{"formula": "Al7BN8", "sg": "#8", "case": "Gd_{B}, ordered alloy", "xc": "r²SCAN", "shortest Gd–N separation, defect charge +1 [angstrom]": 2.20, "Δr(Gd) from the lattice site, q = +1 [angstrom]": 0.12, "shortest Gd–N separation, defect charge 0 [angstrom]": 2.20, "Δr(Gd) from the lattice site, q = 0 [angstrom]": 0.17}